Simulation summary

Formula	Case	Method	Remark	Mean NN distance d_NN of O [Å]	Shortest bond length around O [Å]	Maximum nearest-neighbour distance of O [Å]	Magnitude of the O off-centring from the lattice site [Å]	Magnetic moment per impurity atom [Bohr magnetons]	Average first-shell distance around the replaced atom in the undoped lattice [Å]
BAs (F-43m) at 6.25% O occupancy of the As site (2.3×10²¹ O atoms per cm³)	periodic array of neutral dopants, at the undoped r2SCAN lattice, site symmetry mm2	DFT-r2SCAN	not checked against measurements	2.124	1.446	2.803	0.69	1	2.072
3C polytype of SiC (F-43m) with oxygen substituting for 6.25% of the silicon at a dopant density of 3.0×10²¹ cm⁻³	periodic array of neutral dopants, at the undoped r2SCAN lattice, site symmetry mm2	DFT-r2SCAN	not checked against measurements	2.006	1.557	2.455	0.47	2	1.887